Computed values

At the B3LYP level, Hg4Zn2S3Te3 [P3m1] (at 3 GPa) shows a calculated lowest direct band-gap energy E_dir of 0.608 eV. According to r2SCAN+D3(BJ), B₂Cl₃I₃ [P-6, No. 174] (at a pressure of 0.5 GPa) has a calculated lowest direct band-gap energy E_dir of 3.104 eV. At the HSE06+D3 level, AlBr₂I [C2/m, No. 12] shows a calculated lowest direct band-gap energy E_dir of 4.144 eV, an arithmetic mean of the Voigt and Reuss shear moduli of 8.02 GPa, a polycrystalline Young's modulus (Hill) of 20.36 GPa and a polycrystalline Poisson's ratio ν (Hill average) of 0.270. According to LDA, Ga₂AlPSe₃ [Cm, No. 8] has a calculated lowest direct band-gap energy E_dir of 0.427 eV.